First-principles data

compound	space group	system	functional	calculated bandgap [eV]	experimental value
MgZnHgTe3	Imm2	(100) surface, 8.9 Å film	DFT-PBEsol	1.32	-
CdAlInO4	No. 74	-	HSE06@PBE	2.83	-
diantimony trisulfide	No. 166	-	DFT-r2SCAN	0.36	Sb2S3 (orthorhombic, Pnma): band gap 1.7 eV (300 K)
Cd2ZnSTe2	No. 44	-	PBE0@PBE	2.14	-